According to optB88-vdW//rev-vdW-DF2, the reaction (MeCp)* → cyclo[C(CH2)CHCHCHCH]* + H* on Si-terminated ZrSi2(021) (axes c < a < b) (remark: the same calculation in rev-vdW-DF2 missed its lab check) has an activation barrier from the adsorbed reactant of 1.11 eV.

At the LAK with a full core hole on r2SCAN geometries level, a random O atom in amorphous InGaZnO_x (In/Ga/Zn molar ratio 4/2/3) (pristine structure) (remark: such values missed their lab check; a learned potential made the glass) shows a centroid of the O K-edge absorption (over 528 to 548 eV, with 1 eV broadening, calibrated to ZnO's measured peak, mean over the 3 sites where it's bonded to 2 In and 2 Zn) of 538.52 eV, a centroid of the O K-edge absorption (over 528 to 548 eV, with 1 eV broadening, calibrated to ZnO's measured peak, mean over the 5 sites where it's bonded to 3 In and 1 Zn) of 538.38 eV, a centroid of the O K-edge absorption (over 528 to 548 eV, with 1 eV broadening, calibrated to ZnO's measured peak, mean over the 7 sites where it's bonded to 1 In and 2 Ga) of 538.60 eV and a centroid of the O K-edge absorption (over 528 to 548 eV, with 1 eV broadening, calibrated to ZnO's measured peak, mean over the 9 sites where it's bonded to 1 In, 1 Ga and 1 Zn) of 538.47 eV.

At the LAK on r2SCAN+rVV10 geometries level, 2H-MoS2 (P63/mmc) with Zr on 12.5% of the Mo sites (2.3×10²¹ cm⁻³) (bulk layered crystal, periodic array of neutral dopants, at the undoped r2SCAN+rVV10 lattice, no spin-orbit coupling) (remark: not checked against measurements) shows a shift on doping of the lowest level into which the valence band edge splits of -0.668 eV, a spectral weight of the lowest level into which the valence band edge splits of 15 %, a shift on doping of the second-lowest level into which the valence band edge splits of 0.337 eV and a spectral weight of the second-lowest level into which the valence band edge splits of 81 %.

At the RPBE//rev-vdW-DF2 level, *AlH(CH₃)₂I + *Cu → *Al(CH₃)₂I + *CuH on CuAl(001) (η2, Al/Cu-terminated, cell axes b < c < a) (remark: the saddle is only one stage's, and another may be higher; the barrier may be too low, as DFT didn't follow the whole path; DFT didn't follow the whole path) shows an activation barrier from the separately adsorbed reactants of 0.18 eV.

According to HISS, Si_C near the SiO₂/4H-SiC polar-face interfaces (model 3) (3.0 Å into 4H-SiC from interface 2 (C face, (000-1), 4H-SiC/SiO₂), site bonded to 4 Si) (remark: one site in one model; one charge is only metastable; the same calculation in HSE06 missed its lab check) has a transition level above valence band of 4H-SiC (+2/+1) of -0.10 eV.

According to HSE06 on r2SCAN geometries, an O atom (bonded to 3 Ga at 1.84 to 2.10 Å) in amorphous indium-gallium oxide (1:2 In:Ga) (pristine structure from quench run 5) (remark: such values missed their lab check; a learned potential made the glass) has a quadrupole coupling C_Q of ¹⁷O of 5.32 MHz.

According to r2SCAN on r2SCAN+rVV10 geometries, Fe-doped 2H-MoS₂ (P63/mmc) with 4.17% of Mo sites substituted (7.7×10²⁰ cm⁻³) (3D bulk layered phase, charge-neutral ordered dopants, undoped r2SCAN+rVV10 cell, mm2 dopant site, no spin-orbit) (remark: not checked against measurements; another form is close in energy, and other methods may prefer it) has a mean energy of the minority-spin Fe d level in the conduction band (above the valence band edge) of 1.04 eV, a bottom of the minority-spin Fe d level in the conduction band (above the valence band edge) of 0.49 eV, a top of the minority-spin Fe d level in the conduction band (above the valence band edge) of 1.56 eV, a filling of the minority-spin Fe d level in the conduction band of 0.0 % and a share on Fe of the minority-spin Fe d level in the conduction band of 46 %.

At the r2SCAN meta-GGA level, an O atom (bonded to 1 Ga and 3 Zn at 1.89 to 2.11 Å) in amorphous gallium-zinc oxide (1:2 Ga:Zn) (pristine structure from quench run 6) (remark: such values missed their lab check; a learned potential made the glass) shows a quadrupole coupling C_Q of ¹⁷O of -2.33 MHz and a field-gradient asymmetry η of 0.38.

At the r2SCAN meta-GGA level, a C–H defect pair (C(O)–Hᵢ) in monoclinic Ga₂O₃ (O site with Ga coordination number 3 and average bond distance 1.91 Å, supercell moment 0 μB for charge +3, 1 μB for charge +2, metastable atomic arrangement for charge +3) (remark: it has rearranged away from the named sites; one charge is never the lowest (negative U); this method missed its lab check) shows a transition level above valence band (+3/+2) of 1.65 eV and a transition level below conduction band (+3/+2) of 1.37 eV.

According to HISS, V_O with 2 added F near the m-HfO₂(001)/a-SiO₂ interface (6.2 Å deep in a-SiO₂, measured from interface 1) (remark: one site in one model; shallow levels aren't counted) has a stable charge across the gap of monoclinic HfO2 of 0.00 e.

At the RPBE//rev-vdW-DF2 level, the reaction Co(acac)3(g) + SiH4(g) → CoSi(s) + 9/2 C2H4(g) + 6 CO(g) + 7/2 H2(g) (acac: acetylacetonate) (remark: this method missed its lab check, putting depositions too far uphill) shows an electronic reaction energy of 6.98 eV, a reaction free energy with each gas at 1 bar (200 °C) of -2.92 eV, a reaction free energy with each gas at 1 bar (300 °C) of -4.74 eV and a reaction free energy with each gas at 1 bar (400 °C) of -6.54 eV.

According to PBEsol ΔSCF on HSE06 geometries, an O atom (bonded to 1 Si at 1.55 Å; 0.0 Å from the defect's centre; 0.8 Å into the amorphous SiO2 from the interface) at an O dangling bond (backed by one Si) (charge -1; 0.8 Å into the amorphous SiO2 from the interface) in a stack of SiO₂ on (111) silicon (model 2) (remark: atoms' shifts narrowly missed their lab check; one small model of the interface) has a core-level O 1s binding-energy shift (relative to the same atom without the defect) of -4.03 eV, an initial-state part of the O 1s shift (relative to the same atom without the defect) of -2.77 eV and a final-state (screening) part of the O 1s shift (relative to the same atom without the defect) of -1.26 eV.

According to HSE06 hybrid DFT, interstitial B atom in the vicinity of the a-Al₂O₃/a-InGa₃Zn₂O₈ interface (1.4 Å into the amorphous InGa3Zn2O8 from interface 2, bonded to 4 O at charge +3, bonded to 1 Ga + 2 O at charge +1) (remark: one site in one model; one charge is only metastable; includes a wider rearrangement of the stack; not converged with the cell's size; an unsure charge correction; its depth differs with its charge; this method missed its lab check) has a transition level above valence band of amorphous InGa3Zn2O8 (+3/+2) of 5.55 eV, a transition level below conduction band of amorphous InGa3Zn2O8 (+3/+2) of -2.69 eV, a transition level above valence band of amorphous Al2O3 (+3/+2) of 5.17 eV and a transition level below conduction band of amorphous Al2O3 (+3/+2) of 0.27 eV.

According to r2SCAN-D4//ωB97X-D3(BJ), the gas-phase dissociative electron attachment e⁻ + WOCl4(py) → WOCl4⁻ + pyridine (py: pyridine) (remark: not checked against measurements) has a thermochemical threshold energy at 0 K of -2.38 eV.

At the r2SCAN+rVV10 level, a hexagonal wurtzite Zn₀.₆₇Mg₀.₃₃O(0001) slab between the C-terminated (111) surfaces of two TaC electrodes shorted together (abrupt-interface single-domain slab with 8 cation planes, minority cations forming ordered zigzag chains, film lattice imposed in plane on NaCl-structure TaC, polarization directed toward higher plane numbers) (remark: not checked against measurements) shows a density of states at the Fermi level in cation plane 7 of 0.00039 per eV per cation and a density of states at the Fermi level in cation plane 8 of 0.011 per eV per cation.

At the r2SCAN-D4//ωB97X-D3(BJ) level, gas-phase ligand exchange between TaH₂(CH₃)Cl₂ and SiH₄ to form TaH₃Cl₂ and SiH₃CH₃ (remark: not checked against measurements) shows an activation enthalpy at 298 K (from separated reactants, singlet path) of 85.1 kJ/mol.